Calculated properties

1. amorphous mixed oxide of indium, gallium and zinc in the atomic proportions 3:1:1, O atom (bonded to 3 In and 1 Zn; 3.40 Å from the defect) at an O vacancy with one H 4.0 Å away (charge -1; as H on metal; the missing O was bonded to 2 In and 2 Zn; the metals nearest to the vacant site are Ga at 1.6 Å, In at 1.6 Å, Zn at 2.1 Å, Ga at 3.2 Å and Zn at 3.4 Å): r2SCAN meta-GGA (remark: not checked against measurements; a learned potential made the glass; it may ionize in a larger cell; metals trap two of the electrons, and in HSE06 such forms are almost never as stable as charge +1; without the cell's charged background, about 0.2 eV higher per unit of positive charge; with the core hole its sign may differ) initial-state O 1s binding-energy shift (relative to its element's mean in the defect-free film) -0.58 eV, initial-state O 1s binding-energy shift (relative to the same atom without the defect) -0.26 eV
2. a-InGaZnO4 (cooling rate 3 K/ps), O atom (bonded to 1 In, 1 Ga and 2 Zn; 3.03 Å from the defect) at an O vacancy with one H 2.2 Å away (charge -1; as H on metal; the missing O was bonded to 2 Ga and 1 Zn; the metals nearest to the vacant site are Ga at 1.6 Å, Ga at 1.6 Å, Zn at 2.1 Å, Ga at 3.2 Å and Zn at 3.4 Å): r2SCAN meta-GGA (remark: not checked against measurements; a learned potential made the glass; metals trap two of the electrons, and in HSE06 such forms are almost never as stable as charge +1; without the cell's charged background, about 0.2 eV higher per unit of positive charge; with the core hole its sign may differ) initial-state O 1s binding-energy shift (relative to its element's mean in the defect-free film) 0.29 eV, initial-state O 1s binding-energy shift (relative to the same atom without the defect) 0.09 eV
3. amorphous In-Zn mixed oxide with a molar In-to-Zn ratio of 5:1, O atom (bonded to 4 In; 2.82 Å from the defect) at interstitial H (charge -1; as H on metal; nearest metals In at 1.8 Å, In at 2.1 Å, In at 2.8 Å, In at 3.1 Å and In at 3.2 Å): r2SCAN meta-GGA (remark: not checked against measurements; a learned potential made the glass; usually not the lowest form at this charge; without the cell's charged background, about 0.2 eV higher per unit of positive charge; with the core hole its sign may differ) initial-state O 1s binding-energy shift (relative to its element's mean in the defect-free film) 0.32 eV, initial-state O 1s binding-energy shift (relative to the same atom without the defect) -0.14 eV
4. amorphous Ga-Zn mixed oxide with a molar Ga-to-Zn ratio of 1:5, O atom (bonded to 4 Zn; 2.88 Å from the defect) at an O vacancy (charge +2; the missing O was bonded to 1 Ga and 3 Zn; nearest metals Zn at 2.3 Å, Zn at 2.4 Å, Zn at 2.5 Å, Ga at 3.1 Å and Zn at 3.4 Å): r2SCAN meta-GGA (remark: not checked against measurements; a learned potential made the glass; includes a lasting rearrangement of the glass; without the cell's charged background, about 0.2 eV higher per unit of positive charge; with the core hole its sign may differ) initial-state O 1s binding-energy shift (relative to its element's mean in the defect-free film) -0.15 eV, initial-state O 1s binding-energy shift (relative to the same atom without the defect) 0.29 eV
5. amorphous In-Ga oxide (In:Ga = 2:1), O atom (bonded to 3 In; 3.47 Å from the defect) at an O vacancy (charge 0; the missing O was bonded to 2 In and 1 Ga; nearest metals In at 1.9 Å, In at 2.1 Å, Ga at 2.2 Å, In at 3.6 Å and In at 3.6 Å): r2SCAN meta-GGA (remark: not checked against measurements; a learned potential made the glass; it may ionize in a larger cell; with the core hole its sign may differ) initial-state O 1s binding-energy shift (relative to its element's mean in the defect-free film) -0.24 eV, initial-state O 1s binding-energy shift (relative to the same atom without the defect) 0.10 eV
6. amorphous mixed oxide of indium, gallium and zinc in the atomic proportions 2:1:3, O atom (bonded to 4 In; 3.93 Å from the defect) at interstitial H (charge -1; as a hydroxyl; nearest metals Zn at 2.3 Å, In at 2.5 Å, Zn at 2.6 Å, In at 2.8 Å and In at 2.8 Å): r2SCAN meta-GGA (remark: not checked against measurements; a learned potential made the glass; it may ionize in a larger cell; metals trap two of the electrons, and in HSE06 such forms are almost never as stable as charge +1; without the cell's charged background, about 0.2 eV higher per unit of positive charge; with the core hole its sign may differ) initial-state O 1s binding-energy shift (relative to its element's mean in the defect-free film) 0.39 eV, initial-state O 1s binding-energy shift (relative to the same atom without the defect) 0.24 eV
7. amorphous In-Zn mixed oxide with a molar In-to-Zn ratio of 1:2, O atom (neighbours Zn at 1.94 Å (which has 4 O), Zn at 1.98 Å (4 O), Zn at 2.02 Å (4 O), In at 2.13 Å (4 O); 2.59 Å from the defect) at an O vacancy holding two H (charge 0; as two H on metals; the missing O was bonded to 1 In and 3 Zn; nearest metals Zn at 1.8 Å, In at 1.8 Å, Zn at 2.2 Å, Zn at 2.7 Å and In at 3.2 Å): r2SCAN meta-GGA (remark: not checked against measurements; a learned potential made the glass; with the core hole its sign may differ) initial-state O 1s binding-energy shift (relative to its element's mean in the defect-free film) -0.05 eV, initial-state O 1s binding-energy shift (relative to the same atom without the defect) -0.51 eV
8. amorphous mixed oxide of indium, gallium and zinc in the atomic proportions 3:2:1, O atom (bonded to 3 In and 1 Ga; 2.86 Å from the defect) at an O vacancy holding one H (charge -1; as H on metal; the missing O was bonded to 2 In and 1 Ga; nearest metals Ga at 1.7 Å, In at 1.8 Å, In at 2.2 Å, Ga at 3.1 Å and Ga at 3.4 Å): r2SCAN meta-GGA (remark: not checked against measurements; a learned potential made the glass; it may ionize in a larger cell; metals trap two of the electrons, and in HSE06 such forms are almost never as stable as charge +1; without the cell's charged background, about 0.2 eV higher per unit of positive charge; with the core hole its sign may differ) initial-state O 1s binding-energy shift (relative to its element's mean in the defect-free film) -0.23 eV, initial-state O 1s binding-energy shift (relative to the same atom without the defect) 0.01 eV
9. amorphous-phase In2O3, O atom (bonded to 4 In; 3.84 Å from the defect) at interstitial H (charge -1; as H on metal; nearest metals In at 1.8 Å, In at 2.0 Å, In at 2.9 Å, In at 3.1 Å and In at 3.1 Å): r2SCAN meta-GGA (remark: not checked against measurements; a learned potential made the glass; usually not the lowest form at this charge; includes a lasting rearrangement of the glass; without the cell's charged background, about 0.2 eV higher per unit of positive charge; with the core hole its sign may differ) initial-state O 1s binding-energy shift (relative to its element's mean in the defect-free film) 0.24 eV, initial-state O 1s binding-energy shift (relative to the same atom without the defect) -0.01 eV
10. amorphous mixed oxide of indium, gallium and zinc in the atomic proportions 2:3:1, O atom (bonded to 4 In; 2.98 Å from the defect) at an O vacancy with one H 2.5 Å away (charge -1; as H on metal; the missing O was bonded to 2 In, 1 Ga and 1 Zn; the metals nearest to the vacant site are In at 1.6 Å, Ga at 1.7 Å, Zn at 2.3 Å, In at 2.6 Å and In at 3.5 Å): r2SCAN meta-GGA (remark: not checked against measurements; a learned potential made the glass; metals trap two of the electrons, and in HSE06 such forms are almost never as stable as charge +1; without the cell's charged background, about 0.2 eV higher per unit of positive charge; with the core hole its sign may differ) initial-state O 1s binding-energy shift (relative to its element's mean in the defect-free film) -0.63 eV, initial-state O 1s binding-energy shift (relative to the same atom without the defect) -0.21 eV
11. amorphous In-Ga mixed oxide with a molar In-to-Ga ratio of 1:5, O atom (bonded to 1 In and 2 Ga; 3.23 Å from the defect) at interstitial H (charge -1; as a hydroxyl; nearest metals Ga at 2.6 Å, Ga at 2.6 Å, Ga at 2.8 Å, Ga at 2.8 Å and In at 3.0 Å): r2SCAN meta-GGA (remark: not checked against measurements; a learned potential made the glass; the structure isn't a minimum in HSE06; metals trap two of the electrons, and in HSE06 such forms are almost never as stable as charge +1; includes a lasting rearrangement of the glass; without the cell's charged background, about 0.2 eV higher per unit of positive charge; with the core hole its sign may differ) initial-state O 1s binding-energy shift (relative to its element's mean in the defect-free film) -0.25 eV, initial-state O 1s binding-energy shift (relative to the same atom without the defect) 0.12 eV
12. amorphous In-Zn mixed oxide with a molar In-to-Zn ratio of 1:1, O atom (bonded to 3 In and 1 Zn; to 3 In without the defect; 2.74 Å from the defect) at interstitial H (charge -1; as H on metal; nearest metals In at 1.8 Å, In at 2.7 Å, Zn at 2.9 Å, In at 2.9 Å and Zn at 3.5 Å): r2SCAN meta-GGA (remark: not checked against measurements; a learned potential made the glass; the structure isn't a minimum in HSE06; usually not the lowest form at this charge; without the cell's charged background, about 0.2 eV higher per unit of positive charge; with the core hole its sign may differ) initial-state O 1s binding-energy shift (relative to its element's mean in the defect-free film) -0.27 eV, initial-state O 1s binding-energy shift (relative to the same atom without the defect) -0.13 eV
13. amorphous Ga-Zn oxide (Ga:Zn = 5:1), O atom (bonded to 3 Ga and 1 Zn; to 2 Ga and 1 Zn without the defect; 2.48 Å from the defect) at an O vacancy (charge 0; the missing O was bonded to 2 Ga and 1 Zn; nearest metals Ga at 1.3 Å, Zn at 1.8 Å, Ga at 2.4 Å, Ga at 2.9 Å and Zn at 3.5 Å): r2SCAN meta-GGA (remark: not checked against measurements; a learned potential made the glass; with the core hole its sign may differ) initial-state O 1s binding-energy shift (relative to its element's mean in the defect-free film) 0.03 eV, initial-state O 1s binding-energy shift (relative to the same atom without the defect) 0.17 eV
14. amorphous mixed oxide of indium, gallium and zinc in the atomic proportions 1:1:4, O atom (neighbours Zn at 1.88 Å (which has 4 O), Zn at 1.92 Å (4 O), In at 2.27 Å (6 O), Zn at 2.47 Å (4 O); 2.57 Å from the defect) at an O vacancy with one H 2.9 Å away (charge -1; as H on metal; the missing O was bonded to 4 Zn; the metals nearest to the vacant site are Zn at 1.1 Å, Zn at 1.6 Å, Zn at 2.2 Å, Zn at 3.2 Å and Zn at 3.3 Å): r2SCAN meta-GGA (remark: not checked against measurements; a learned potential made the glass; metals trap two of the electrons, and in HSE06 such forms are almost never as stable as charge +1; includes a lasting rearrangement of the glass; without the cell's charged background, about 0.2 eV higher per unit of positive charge; with the core hole its sign may differ) initial-state O 1s binding-energy shift (relative to its element's mean in the defect-free film) -0.63 eV, initial-state O 1s binding-energy shift (relative to the same atom without the defect) -0.89 eV
15. amorphous mixed oxide of indium, gallium and zinc in the atomic proportions 5:1:3, O atom (bonded to 1 In, 1 Ga and 1 Zn; 2.99 Å from the defect) at interstitial H (charge -1; as a hydroxyl; nearest metals Zn at 2.6 Å, In at 2.6 Å, Ga at 2.6 Å, Zn at 2.6 Å and Ga at 2.7 Å): r2SCAN meta-GGA (remark: not checked against measurements; a learned potential made the glass; it may ionize in a larger cell; metals trap two of the electrons, and in HSE06 such forms are almost never as stable as charge +1; includes a lasting rearrangement of the glass; without the cell's charged background, about 0.2 eV higher per unit of positive charge; with the core hole its sign may differ) initial-state O 1s binding-energy shift (relative to its element's mean in the defect-free film) 0.22 eV, initial-state O 1s binding-energy shift (relative to the same atom without the defect) -0.11 eV
16. amorphous In-Zn oxide (In:Zn = 1:5), O atom (bonded to 1 In and 3 Zn; 3.29 Å from the defect) at an O vacancy (charge 0; the missing O was bonded to 1 In and 3 Zn; nearest metals Zn at 1.7 Å, In at 1.8 Å, Zn at 2.1 Å, Zn at 2.2 Å and Zn at 3.2 Å): r2SCAN meta-GGA (remark: not checked against measurements; a learned potential made the glass; includes a lasting rearrangement of the glass; with the core hole its sign may differ) initial-state O 1s binding-energy shift (relative to its element's mean in the defect-free film) -0.02 eV, initial-state O 1s binding-energy shift (relative to the same atom without the defect) -0.10 eV
17. amorphous In-Zn oxide (In:Zn = 1:3), O atom (bonded to 1 In and 3 Zn; 2.93 Å from the defect) at an O vacancy (charge +2; the missing O was bonded to 1 In and 3 Zn; nearest metals Zn at 2.1 Å, Zn at 2.1 Å, In at 2.5 Å, Zn at 2.8 Å and In at 3.3 Å): r2SCAN meta-GGA (remark: not checked against measurements; a learned potential made the glass; without the cell's charged background, about 0.2 eV higher per unit of positive charge; with the core hole its sign may differ) initial-state O 1s binding-energy shift (relative to its element's mean in the defect-free film) 0.21 eV, initial-state O 1s binding-energy shift (relative to the same atom without the defect) -0.02 eV
18. amorphous Ga-Zn mixed oxide with a molar Ga-to-Zn ratio of 1:1, O atom (bonded to 2 Ga and 1 Zn; 3.45 Å from the defect) at interstitial H (charge -1; as a hydroxyl; nearest metals Zn at 2.4 Å, Zn at 2.5 Å, Ga at 2.6 Å, Ga at 2.7 Å and Zn at 2.7 Å): r2SCAN meta-GGA (remark: not checked against measurements; a learned potential made the glass; metals trap two of the electrons; includes a lasting rearrangement of the glass; without the cell's charged background, about 0.2 eV higher per unit of positive charge; with the core hole its sign may differ) initial-state O 1s binding-energy shift (relative to its element's mean in the defect-free film) -0.38 eV, initial-state O 1s binding-energy shift (relative to the same atom without the defect) 0.15 eV
19. amorphous mixed oxide of indium, gallium and zinc in the atomic proportions 1:3:6, O atom (bonded to 4 Zn; 2.98 Å from the defect) at an O vacancy (charge +2; the missing O was bonded to 2 Ga and 2 Zn; nearest metals Zn at 2.1 Å, Ga at 2.5 Å, Zn at 2.5 Å, Ga at 3.3 Å and Ga at 3.3 Å): r2SCAN meta-GGA (remark: not checked against measurements; a learned potential made the glass; includes a lasting rearrangement of the glass; without the cell's charged background, about 0.2 eV higher per unit of positive charge; with the core hole its sign may differ) initial-state O 1s binding-energy shift (relative to its element's mean in the defect-free film) -0.04 eV, initial-state O 1s binding-energy shift (relative to the same atom without the defect) -0.10 eV
20. amorphous mixed oxide of indium, gallium and zinc in the atomic proportions 1:3:2, O atom (bonded to 1 Ga and 3 Zn; 2.64 Å from the defect) at interstitial H (charge -1; as a hydroxyl; nearest metals Zn at 2.4 Å, Zn at 2.4 Å, Zn at 2.4 Å, Ga at 2.6 Å and In at 2.7 Å): r2SCAN meta-GGA (remark: not checked against measurements; a learned potential made the glass; metals trap two of the electrons, and in HSE06 such forms are almost never as stable as charge +1; includes a lasting rearrangement of the glass; without the cell's charged background, about 0.2 eV higher per unit of positive charge; with the core hole its sign may differ) initial-state O 1s binding-energy shift (relative to its element's mean in the defect-free film) -0.56 eV, initial-state O 1s binding-energy shift (relative to the same atom without the defect) -0.39 eV
21. amorphous In-Ga oxide (In:Ga = 1:2), O atom (bonded to 1 In and 2 Ga; 3.32 Å from the defect) at an O vacancy (charge +2; the missing O was bonded to 3 Ga; nearest metals Ga at 2.2 Å, Ga at 2.6 Å, Ga at 2.6 Å, Ga at 3.1 Å and Ga at 3.2 Å): r2SCAN meta-GGA (remark: not checked against measurements; a learned potential made the glass; includes a lasting rearrangement of the glass; without the cell's charged background, about 0.2 eV higher per unit of positive charge; with the core hole its sign may differ) initial-state O 1s binding-energy shift (relative to its element's mean in the defect-free film) -0.02 eV, initial-state O 1s binding-energy shift (relative to the same atom without the defect) -0.17 eV
22. amorphous mixed oxide of indium, gallium and zinc in the atomic proportions 2:1:2, O atom (of a hydroxyl; neighbours Zn at 1.93 Å (which has 4 O), Zn at 1.96 Å (4 O); H at 0.985 Å; 0.99 Å from the defect) at interstitial H (charge -1; as a hydroxyl; nearest metals Zn at 2.4 Å, In at 2.5 Å, Zn at 2.6 Å, Zn at 3.0 Å and In at 3.0 Å): r2SCAN meta-GGA (remark: not checked against measurements; a learned potential made the glass; it may ionize in a larger cell; metals trap two of the electrons, and in HSE06 such forms are almost never as stable as charge +1; includes a lasting rearrangement of the glass; without the cell's charged background, about 0.2 eV higher per unit of positive charge; with the core hole its sign may differ) initial-state O 1s binding-energy shift (relative to its element's mean in the defect-free film) 0.32 eV, initial-state O 1s binding-energy shift (relative to the same atom without the defect) 0.58 eV
23. amorphous In-Ga mixed oxide with a molar In-to-Ga ratio of 1:1, O atom (bonded to 2 In and 1 Ga; to 2 In and 2 Ga without the defect; 3.01 Å from the defect) at interstitial H (charge +1; as a hydroxyl; nearest metals In at 2.5 Å, Ga at 2.7 Å, In at 2.7 Å, In at 2.8 Å and Ga at 2.9 Å): r2SCAN meta-GGA (remark: not checked against measurements; a learned potential made the glass; without the cell's charged background, about 0.2 eV higher per unit of positive charge; with the core hole its sign may differ) initial-state O 1s binding-energy shift (relative to its element's mean in the defect-free film) -0.10 eV, initial-state O 1s binding-energy shift (relative to the same atom without the defect) -0.20 eV
24. amorphous mixed oxide of indium, gallium and zinc in the atomic proportions 10:1:1, O atom (bonded to 2 In and 1 Ga; 3.19 Å from the defect) at interstitial H (charge +1; as a hydroxyl; nearest metals In at 2.8 Å, Zn at 2.8 Å, In at 2.9 Å, Ga at 3.4 Å and In at 3.7 Å): r2SCAN meta-GGA (remark: not checked against measurements; a learned potential made the glass; includes a lasting rearrangement of the glass; without the cell's charged background, about 0.2 eV higher per unit of positive charge; with the core hole its sign may differ) initial-state O 1s binding-energy shift (relative to its element's mean in the defect-free film) 0.26 eV, initial-state O 1s binding-energy shift (relative to the same atom without the defect) 0.59 eV
25. amorphous In-Ga-Zn oxide (In:Ga:Zn = 1:4:1), O atom (bonded to 3 Ga; 3.95 Å from the defect) at an O vacancy (charge +2; the missing O was bonded to 2 Ga and 1 Zn; nearest metals Ga at 1.6 Å, Ga at 2.4 Å, Zn at 2.7 Å, Ga at 3.0 Å and Ga at 3.5 Å): r2SCAN meta-GGA (remark: not checked against measurements; a learned potential made the glass; includes a lasting rearrangement of the glass; without the cell's charged background, about 0.2 eV higher per unit of positive charge; with the core hole its sign may differ) initial-state O 1s binding-energy shift (relative to its element's mean in the defect-free film) 0.54 eV, initial-state O 1s binding-energy shift (relative to the same atom without the defect) 0.65 eV
26. amorphous mixed oxide of indium, gallium and zinc in the atomic proportions 4:2:3, O atom (bonded to 2 Ga and 2 Zn; 3.05 Å from the defect) at an O vacancy holding one H (charge -1; as H on metal; the missing O was bonded to 2 In and 2 Zn; nearest metals In at 1.7 Å, In at 2.1 Å, Zn at 2.3 Å, Zn at 2.3 Å and In at 3.2 Å): r2SCAN meta-GGA (remark: not checked against measurements; a learned potential made the glass; metals trap two of the electrons, and in HSE06 such forms are almost never as stable as charge +1; without the cell's charged background, about 0.2 eV higher per unit of positive charge; with the core hole its sign may differ) initial-state O 1s binding-energy shift (relative to its element's mean in the defect-free film) 0.29 eV, initial-state O 1s binding-energy shift (relative to the same atom without the defect) 0.10 eV
27. amorphous mixed oxide of indium, gallium and zinc in the atomic proportions 4:1:1, O atom (neighbours In at 2.03 Å (which has 4 O), Zn at 2.07 Å (5 O), In at 2.08 Å (5 O); 2.81 Å from the defect) at an O vacancy (charge 0; the missing O was bonded to 4 In; nearest metals In at 2.0 Å, In at 2.1 Å, In at 2.5 Å, In at 2.7 Å and Ga at 3.4 Å): r2SCAN meta-GGA (remark: not checked against measurements; a learned potential made the glass; with the core hole its sign may differ) initial-state O 1s binding-energy shift (relative to its element's mean in the defect-free film) 0.26 eV, initial-state O 1s binding-energy shift (relative to the same atom without the defect) 0.63 eV
28. amorphous Ga-Zn mixed oxide with a molar Ga-to-Zn ratio of 1:2, O atom (bonded to 2 Ga and 2 Zn; 3.32 Å from the defect) at an O vacancy holding one H (charge -1; as H on metal; the missing O was bonded to 2 Ga and 1 Zn; nearest metals Zn at 1.8 Å, Ga at 1.9 Å, Ga at 2.1 Å, Zn at 2.7 Å and Ga at 3.4 Å): r2SCAN meta-GGA (remark: not checked against measurements; a learned potential made the glass; metals trap two of the electrons, and in HSE06 such forms are almost never as stable as charge +1; without the cell's charged background, about 0.2 eV higher per unit of positive charge; with the core hole its sign may differ) initial-state O 1s binding-energy shift (relative to its element's mean in the defect-free film) 0.91 eV, initial-state O 1s binding-energy shift (relative to the same atom without the defect) 0.09 eV
29. amorphous Ga-Zn oxide (Ga:Zn = 2:1), O atom (bonded to 2 Ga and 1 Zn; 3.63 Å from the defect) at an O vacancy holding one H (charge +1; as H on metal; the missing O was bonded to 3 Ga; nearest metals Ga at 1.7 Å, Ga at 2.1 Å, Ga at 3.0 Å, Ga at 3.0 Å and Zn at 3.1 Å): r2SCAN meta-GGA (remark: not checked against measurements; a learned potential made the glass; without the cell's charged background, about 0.2 eV higher per unit of positive charge; with the core hole its sign may differ) initial-state O 1s binding-energy shift (relative to its element's mean in the defect-free film) 0.02 eV, initial-state O 1s binding-energy shift (relative to the same atom without the defect) 0.00 eV
30. amorphous In-Ga mixed oxide with a molar In-to-Ga ratio of 3:1, O atom (bonded to 2 In and 1 Ga; 2.87 Å from the defect) at an O vacancy holding one H (charge +1; as H on metal; the missing O was bonded to 4 In; nearest metals In at 2.2 Å, In at 2.4 Å, In at 2.6 Å, In at 2.7 Å and Ga at 2.9 Å): r2SCAN meta-GGA (remark: not checked against measurements; a learned potential made the glass; without the cell's charged background, about 0.2 eV higher per unit of positive charge; with the core hole its sign may differ) initial-state O 1s binding-energy shift (relative to its element's mean in the defect-free film) 0.41 eV, initial-state O 1s binding-energy shift (relative to the same atom without the defect) 0.14 eV
31. amorphous In-Ga-Zn oxide (In:Ga:Zn = 1:2:1), O atom (bonded to 1 In, 1 Ga and 1 Zn; 3.14 Å from the defect) at interstitial H (charge -1; as a hydroxyl; nearest metals Ga at 2.4 Å, Ga at 2.5 Å, In at 3.1 Å, Ga at 3.3 Å and Ga at 3.3 Å): r2SCAN meta-GGA (remark: not checked against measurements; a learned potential made the glass; metals trap two of the electrons, and in HSE06 such forms are almost never as stable as charge +1; includes a lasting rearrangement of the glass; without the cell's charged background, about 0.2 eV higher per unit of positive charge; with the core hole its sign may differ) initial-state O 1s binding-energy shift (relative to its element's mean in the defect-free film) -0.57 eV, initial-state O 1s binding-energy shift (relative to the same atom without the defect) -0.79 eV